Within ωB97M-V//ωB97X-D3(BJ), the gas-phase ion-pair formation e⁻ + MoCl(PMe3) → Mo(PMe3)⁺ + Cl⁻ + e⁻ (remark: not checked against measurements) is found to have a thermochemical reaction threshold ΔE(0 K) of 6.33 eV.

Within r²SCAN, scandium-doped tetragonal HfO₂ (space group P42/nmc) with Sc on 6.25% of its cation sites and compensating vacancies on 1.56% of its O sites (coherent with the (001) plane of the polar phase at -3% biaxial strain, in its own most stable orientation, one SQS supercell (Hf₃₀Sc₂O₆₃)) (remark: not checked against measurements; the tetragonal cell has distorted in this method) is found to have a shortest axis of the pseudocubic unit cell of 4.879 Å, an intermediate edge length of the pseudocubic cell of 5.083 Å and a long-axis lattice parameter of the pseudocubic cell of 5.245 Å.

Within RPBE//rev-vdW-DF2, the reaction Mo((CH3)3CN)2(N(CH3)2)2* → Mo((CH3)3CN)2(CH3NCH2)(N(CH3)2)* + H* on Mo/N-terminated β-Mo2N(001) (remark: the program warned about an electronic state) is found to have an activation energy from the adsorbed reactant of 0.98 eV and a transition-state energy relative to the gas-phase reactant of 0.11 eV.

Within HSE06, chromium incorporated on the tungsten sublattice in 2H-tungsten diselenide (space group No. 194) (remark: this method missed its lab check on levels) is found to have a full width at half maximum of the emission band at 300 K for hole capture at charge -1 of 0.18 eV.

Phosphorus incorporated on the oxygen sublattice in monoclinic IGZO (space group No. 10) (Ga and Zn ordered in rows, charge +2, spin 1/2, on the O site with 2 Ga and 2 Zn at a mean 2.03 Å, about C1 symmetry, nucleus: Ga with 4 O at 1.85 to 2.18 Å and 1 P at 2.32 Å, 2.32 Å from the atom with the most spin) was studied in r2SCAN on HSE06 geometries (remark: this charge is never the stable one), where its ⁶⁹Ga quadrupole coupling constant equals 23.7 MHz and its Voronoi atomic spin population ρ equals 0.022 electrons.

one V atom on freestanding single-layer h-BN with an isolated N monovacancy was studied in rev-vdW-DF2 on r2SCAN+rVV10 geometries (remark: not checked against measurements; the top is a crossing of two electronic states; a trap on the path costs more to leave; from below, a trap on the path costs more to leave; assumes that the spin changes freely; leaving the opening costs more), where its activation energy for passing through the sheet from above, starting from the landing site equals 1.50 eV and its ΔE‡ for upward passage through the sheet, relative to the landing site on the lower face equals 1.50 eV.

An ordered monolayer of the amine C18H39N (R-NH2 → RNH2*, R = octadecyl) on bare W(110) (3.54 molecules per nm², 1 per cell) was studied in rev-vdW-DF2 (remark: this kind of calculation missed its lab check; such tilts were far too large), where its angle between the chain axis and the surface normal equals 53 °.

Within RPBE, Sc solute at the Σ5(310)[001] STGB in bcc Mo (A = 0.78 nm² per solute) (remark: the same calculation in r2SCAN missed its lab check) is found to have an E_seg at the most favorable segregation site, relative to a substitutional site in bulk Mo (negative if bound) of -0.31 eV.

CH₂CC adsorbed on RhSi(011) (MnP type, b < a < c setting) with Si termination was studied in rev-vdW-DF2, where its minimum adsorbate–surface C–Si distance equals 1.80 Å, its minimum adsorbate–surface C–Rh distance equals 2.08 Å, its longest intra-adsorbate C-C bond length equals 1.45 Å and its C-H bond length of the adsorbed species equals 1.09 Å.

Within harmonic transition-state theory on r2SCAN+rVV10//rev-vdW-DF2, AlHCl* → AlH* + Cl* on the Al-terminated θ-CuAl₂(001) surface (remark: the same calculation in rev-vdW-DF2 missed its lab check on barriers) is found to have a base-10 logarithm of the forward reaction rate constant in s⁻¹ at 200 °C of 6.9, a base-10 logarithm of the forward reaction rate constant in s⁻¹ at 300 °C of 7.8, a base-10 logarithm of the forward reaction rate constant in s⁻¹ at 400 °C of 8.5 and a log10 of the site-normalized backward rate constant in s⁻¹ at unit coverages, 300 °C of 8.6.

An In atom (bonded to 5 O; 3.45 Å from the defect) at interstitial H (charge +1; as a hydroxyl; nearest metals Zn at 2.4 Å, Zn at 2.4 Å, Zn at 2.5 Å, Zn at 2.7 Å and Zn at 2.8 Å) in amorphous phase of In-Ga-Zn-O with 1:1:4 cation stoichiometry was studied in HSE06 on r2SCAN geometries (remark: such values missed their lab check, which had only other elements; a learned potential made the glass; the sign means little, as η is near 1), where its C_Q (e²qQ/h) of ¹¹⁵In equals -180 MHz.

Within ωB97M-V without VV10//ωB97X-D3(BJ), gaseous GaMe(OAc) (name: (acetato)(methyl)gallium) (remark: not checked against measurements) is found to have an α_iso (static, electronic) of 11.5 Å3.

Within ωB97X-D3(BJ), the transition state of the gas-phase reaction HfCpCl3 + Si(NH2)(OSiH3)3 → Hf(NHSi(OSiH3)3)Cl3 + CpH (singlet path; second reactant: a molecular model of an amino group on oxide; surface modeled: silicon oxynitride) (remark: another of the model's groups binds in the highest saddle, which may lie too low) is found to have a modulus of the imaginary frequency ω‡ of 1250 cm^-1, a r_Hf–O (extra reactant–reactant bond) of 2.34 Å, a Mayer bond order for the additional inter-reactant Hf-O bond of 0.29 and a net Hirshfeld charge on the first reactant moiety of -0.05 e.

Within G0W0 from r2SCAN + r2SCAN relaxation energies, silicon in an interstitial position in monoclinic hafnia (remark: a lower state may be missing; an unsure finite-size correction; the host's gap may be too narrow; not converged with the cell's size; not checked against measurements) is found to have a (+4/+2) level relative to the valence band maximum of 3.43 eV.

Niobium incorporated on the boron sublattice in h-boron nitride was studied in DD-RSH-CAM, where its full width at half maximum of the emission band at 300 K for hole capture at charge 0 equals 0.59 eV.

Interstitial H in zinc-blende GaAs (space group F-43m) (charge +1, C3v symmetry, local vibrational mode: the 2nd highest of 2, a bend or wag of H across its bonds to As and Ga, 2-fold degenerate) was studied in r²SCAN (remark: less sure, as it changed much in a smaller cell), where its harmonic vibrational frequency equals 366 cm^-1.

cubic germanium (space group No. 227) (shear plane (001), shear direction [100], remaining stresses zero) was studied in r²SCAN, where its strain perpendicular to the slip plane at a shear strain of 1.4% equals 0.0 %, its strain perpendicular to the slip plane at a shear strain of 3.5% equals 0.1 %, its strain perpendicular to the slip plane at a shear strain of 7% equals 0.5 %, its strain perpendicular to the slip plane at a shear strain of 10.5% equals 1.0 %, its strain perpendicular to the slip plane at a shear strain of 14% equals 1.7 % and its strain perpendicular to the slip plane at a shear strain of 17.5% equals 2.3 %.

Within HSE06 (relaxed in HSE06), O-site vacancy in amorphous quaternary In–Ga–Zn–O, In:Ga:Zn = 5:1:3 (mean over samples, EF = Ec, versus ½O₂) (remark: a learned potential made the glass; not checked against measurements) is found to have a minimum formation energy among the sites for charge +2 of 1.49 eV and a minimum formation energy among the sites for charge 0 of 2.41 eV.

An N atom (bonded to 2 C and Ti, and to Si of the surface; one of 2 alike) of intact adsorbed Ti(NMe2)4 on clean Si(100)-p(2×2) with buckled dimers (at a coverage of 0.85/nm²) was studied in HSE06 ΔSCF on r2SCAN+rVV10 geometries (remark: not checked against measurements; partly dissociated, with a bond stretched by over 18%), where its N 1s BE shift (ref. N bonded to 2 C and Ti in TDMAT gas) equals 1.42 eV.

SiH₂F(ads) → SiHF(ads) + H(ads) on tetragonal MoSi₂(110) (Mo/Si termination) was studied in rev-vdW-DF2 (remark: this method missed its lab check), where its activation energy from the adsorbed reactant equals 0.34 eV.

Co(EtCp)2 adsorbed on Al/Co-terminated CoAl(110) was studied in detailed balance with unit sticking on rev-vdW-DF2 (remark: this method missed its lab check on binding energies), where its log10 k_des (s⁻¹) at 200 °C equals 1.4, its log10 k_des (s⁻¹) at 300 °C equals 4.5 and its log10 k_des (s⁻¹) at 400 °C equals 6.7.

Within r²SCAN, an O atom (bonded to 2 In and 2 Zn; 3.83 Å from the defect) at interstitial H (charge +1; as a hydroxyl; nearest metals In at 2.5 Å, Zn at 2.6 Å, In at 2.8 Å, In at 2.8 Å and Zn at 2.8 Å) in amorphous phase of In-Ga-Zn-O with 3:1:1 cation stoichiometry (remark: such values missed their lab check; a learned potential made the glass; includes a lasting rearrangement of the glass) is found to have a ¹⁷O QCC (C_Q) of 2.69 MHz and a quadrupolar asymmetry of 0.67.

The reaction O-H* + Hf(NEtMe)4 → O-Hf(NEtMe)3* + HNEtMe (Hf(NEtMe)4 = tetrakis(ethylmethylamido)hafnium) at a full inhibitor layer of acetic acid (bound by AcOH + OH* → C2H3O2* + H2O; 3.4 per nm²), less one molecule per cell, on a-SiO₂ with an OH site density of 4.1 sites/nm² (1.45 nm² periodic slab, gas held at 10 Pa) was studied in transition-state theory on rev-vdW-DF2//r2SCAN+rVV10 (remark: not checked against measurements; from a constrained structure, not a true saddle; one patch of a glass that a learned potential made; the separated products may be too high; the slab has a lower form; with estimated vibrations), where its log10(net TOF / s⁻¹) at 150 °C, without competing reactions equals -0.6, its log10(net TOF / s⁻¹) at 250 °C, without competing reactions equals -2.0 and its log10(net TOF / s⁻¹) at 350 °C, without competing reactions equals -3.0.

Interstitial tungsten (Wᵢ) diffusion in tetragonal hafnium orthosilicate (space group No. 141) (path: the lowest for long-range travel along one line, charge +2) was studied in r²SCAN (remark: the supercell may bias an open shell's anisotropy; not checked against measurements), where its strain derivative of the migration barrier for biaxial strain in the (001) plane (tensile positive) equals -156 meV/%, its lower limit over orientations of the slope of hopping barrier versus tensile strain, uniaxial loading along [100] equals -80 meV/% and its maximum strain derivative of the migration barrier over orientations, uniaxial stress along [100] (tensile strain positive) equals -69 meV/%.